{"compound": "SnGe3Br8", "space_group": "P-6m2", "system": "-3% (0001) biaxial strain", "method": "rev-vdW-DF2", "computed Eg^dir [eV]": 2.016}